ωB97M-V/C-PCM//B3LYP-D4 with no outer waters and a literature proton hydration energy gives the aqueous one-electron couple [TiF₅(H₂O)]⁻ + e⁻ ⇌ [TiF₅(H₂O)]²⁻ (remark: the same calculation in ωB97M-V/SMD missed its lab check) a standard electrode potential vs SHE of -0.98 V. r²SCAN-D4/SMD//B3LYP-D4 with 12 explicit outer waters gives the aqueous half-reaction [Cu(NH3)5(H2O)]³⁺ + e⁻ ⇌ [Cu(NH3)5]²⁺ + H2O (remark: the method's mean absolute error on like measurements is 0.30 V) a standard electrode potential vs SHE of 1.33 V. PBE0-D3(BJ)/SMD//B3LYP-D4 with no outer waters predicts that aqueous [GeCl₂(OH)₂(H₂O)] + 2 H⁺ + 2 e⁻ ⇌ [GeCl₂(H₂O)] + 2 H₂O (remark: the same calculation in ωB97M-V/SMD missed its lab check; the method's mean absolute error on like measurements is 0.38 V) has a standard electrode potential vs SHE of 0.04 V. ωB97M-V/SMD//B3LYP-D4 with 12 explicit outer waters predicts that the aqueous half-reaction [Ir(NH3)4(H2O)2]⁴⁺ + e⁻ ⇌ [Ir(NH3)4(H2O)2]³⁺ (remark: the method's mean absolute error on like measurements is 0.19 V; a structure keeps a stray imaginary mode; a species often fell apart among outer waters) has a standard electrode potential vs SHE of 2.22 V. PBE0-D3(BJ)/SMD//B3LYP-D4 with 12 explicit outer waters gives the aqueous half-reaction [Cu(C₆H₁₅NO₃)(H₂O)]²⁺ + e⁻ ⇌ [Cu(C₆H₁₅NO₃)(H₂O)]⁺ (ligand, in any protonation state: triethanolamine) (remark: the method's mean absolute error on like measurements is 0.19 V) a standard electrode potential vs SHE of -0.05 V. ωB97M-V/SMD//B3LYP-D4 with 12 explicit outer waters predicts that the half-cell reaction [GeF₂(OH)₄]²⁻(aq) + 2 H⁺(aq) + 2 e⁻ ⇌ [GeOF₂]²⁻(aq) + 3 H₂O in water (remark: the method's mean absolute error on like measurements is 0.19 V) has a standard electrode potential vs SHE of -0.40 V. ωB97M-V/SMD//B3LYP-D4 with no outer waters and a literature proton hydration energy predicts that the aqueous half-reaction [CrF3(H2O)3] + e⁻ ⇌ [CrF3(H2O)2]⁻ + H2O (remark: this method missed its lab check; the method's mean absolute error on like measurements is 0.49 V; a structure keeps a stray imaginary mode) has a standard electrode potential vs SHE of -0.71 V. ωB97M-V/SMD//B3LYP-D4 with 12 explicit outer waters predicts that the aqueous half-reaction [Ni(NH₃)₂(H₂O)₄]³⁺ + e⁻ → [Ni(NH₃)₂(H₂O)₄]²⁺ (remark: the method's mean absolute error on like measurements is 0.19 V) has a standard electrode potential vs SHE of 2.37 V. PBE0-D3(BJ)/SMD//B3LYP-D4 with 12 explicit outer waters gives the single-electron reduction of the [Ru(HO₂)₃(H₂O)₃]⁺ cation to its neutral form in water (ligand, in any protonation state: peroxide) (remark: the method's mean absolute error on like measurements is 0.19 V) a standard electrode potential vs SHE of 0.77 V. ωB97M-V/SMD//B3LYP-D4 with no outer waters gives the reduction half-reaction [TiF₃(OH)(H₂O)₂] + H⁺ + e⁻ ⇌ [TiF₃(H₂O)₃] in aqueous solution (remark: this method missed its lab check; the method's mean absolute error on like measurements is 0.49 V) a standard electrode potential vs SHE of -0.07 V. ωB97M-V/C-PCM//B3LYP-D4 with no outer waters gives the aqueous half-reaction [WO3F(OH)]²⁻ + H2O + H⁺ + e⁻ ⇌ [WOF(OH)4]²⁻ (remark: the same calculation in ωB97M-V/SMD missed its lab check) a standard electrode potential vs SHE of -0.55 V. r²SCAN-D4/SMD//B3LYP-D4 with 12 explicit outer waters gives the aqueous half-reaction [Co(C3H4N2)(H2O)5]³⁺ + e⁻ ⇌ [Co(C3H4N2)(H2O)5]²⁺ (ligand, in any protonation state: imidazole) (remark: the method's mean absolute error on like measurements is 0.30 V; a species may have a lower form) a standard electrode potential vs SHE of 0.74 V. r²SCAN-D4/SMD//B3LYP-D4 with 12 explicit outer waters gives the aqueous half-reaction [NiF4(H2O)2]⁻ + e⁻ ⇌ [NiF4(H2O)2]²⁻ (remark: the method's mean absolute error on like measurements is 0.30 V; a species may have a lower form) a standard electrode potential vs SHE of 1.65 V. ωB97M-V/SMD//B3LYP-D4 with 12 explicit outer waters predicts that the aqueous half-reaction [VOF3(OH)(H2O)]⁻ + e⁻ ⇌ [VOF3(OH)]²⁻ + H2O (remark: the method's mean absolute error on like measurements is 0.19 V) has a standard electrode potential vs SHE of 0.93 V. ωB97M-V/SMD//B3LYP-D4 with no outer waters and a literature proton hydration energy gives the aqueous half-reaction [Cu(C6H6NO6)(H2O)2]⁻ + e⁻ ⇌ [Cu(C6H6NO6)(H2O)]²⁻ + H2O (ligand, in any protonation state: nitrilotriacetate) (remark: this method missed its lab check; the method's mean absolute error on like measurements is 0.49 V) a standard electrode potential vs SHE of -0.31 V. ωB97M-V/C-PCM//B3LYP-D4 with no outer waters and a literature proton hydration energy gives the aqueous one-electron couple [TiF₃(OH)₂]⁻ + e⁻ ⇌ [TiF₃(OH)₂]²⁻ (remark: the same calculation in ωB97M-V/SMD missed its lab check) a standard electrode potential vs SHE of -1.36 V.